* Ti3MoAl2 (I4/mmm), (110) surface: r2SCAN E_surf 2.4 J m⁻²
* (20-21) LaMgGa surface (No. 189): r2SCAN E_surf 1.1 J m⁻²